Relaxed structures from a DFT study of rock-salt MgO with 1 Hf for Mg and 1 Mg vacancy in 16 formula units; lowest arrangement found, stress-free

They can include metastable forms, forms that only their symmetry keeps from distorting, and reference structures, such as a clean host or a free molecule. Many lattices were held, and may come from another functional. Learned potentials proposed many of the starting structures, and made any amorphous part.

A crystal, started in the rock salt structure (HfMg14O16), loosely relaxed in PBEsol with the lattice free:
{"group": "Fmm2", "cell": {"a": 8.528, "b": 11.952, "c": 11.946}, "sites": [["Hf", "4a", 0, 0, 0.9977], ["Mg", "4a", 0, 0, 0.2583], ["Mg", "4a", 0, 0, 0.5114], ["Mg", "8c", 0, 0.2447, 0.7533], ["Mg", "8c", 0, 0.2462, 0.504], ["Mg", "16e", 0.2389, 0.124, 0.6348], ["Mg", "16e", 0.2453, 0.1257, 0.3746], ["O", "8b", 0.25, 0.25, 0.0036], ["O", "8b", 0.25, 0.25, 0.2542], ["O", "8c", 0, 0.1223, 0.1264], ["O", "8c", 0, 0.1259, 0.3794], ["O", "8c", 0, 0.1298, 0.8872], ["O", "8c", 0, 0.1316, 0.6232], ["O", "8d", 0.2342, 0, 0.2549], ["O", "8d", 0.2466, 0, 0.0038]]}

A crystal, started in the rock salt structure (HfMg14O16), relaxed in PBEsol with the lattice free:
{"group": "I4/mmm", "cell": {"a": 8.466, "c": 8.545}, "sites": [["Hf", "2a", 0, 0, 0], ["Mg", "4c", 0, 0.5, 0], ["Mg", "8h", 0.2387, 0.2387, 0.5], ["Mg", "16n", 0, 0.251, 0.2611], ["O", "4d", 0, 0.5, 0.25], ["O", "4e", 0, 0, 0.239], ["O", "8f", 0.25, 0.25, 0.25], ["O", "8i", 0, 0.2461, 0], ["O", "8j", 0, 0.2659, 0.5]]}

A crystal, started in the rock salt structure (HfMg14O16), relaxed in r2SCAN+rVV10 with the lattice free:
{"group": "I4/mmm", "cell": {"a": 8.424, "c": 8.5}, "sites": [["Hf", "2a", 0, 0, 0], ["Mg", "4c", 0, 0.5, 0], ["Mg", "8h", 0.2385, 0.2385, 0.5], ["Mg", "16n", 0, 0.2511, 0.2614], ["O", "4d", 0, 0.5, 0.25], ["O", "4e", 0, 0, 0.2396], ["O", "8f", 0.25, 0.25, 0.25], ["O", "8i", 0, 0.2468, 0], ["O", "8j", 0, 0.2658, 0.5]]}

A crystal, started in the rock salt structure (HfMg14O16), relaxed in LDA with the lattice free:
{"group": "I4/mmm", "cell": {"a": 8.372, "c": 8.445}, "sites": [["Hf", "2a", 0, 0, 0], ["Mg", "4c", 0, 0.5, 0], ["Mg", "8h", 0.2386, 0.2386, 0.5], ["Mg", "16n", 0, 0.2511, 0.2612], ["O", "4d", 0, 0.5, 0.25], ["O", "4e", 0, 0, 0.2401], ["O", "8f", 0.25, 0.25, 0.25], ["O", "8i", 0, 0.247, 0], ["O", "8j", 0, 0.2657, 0.5]]}
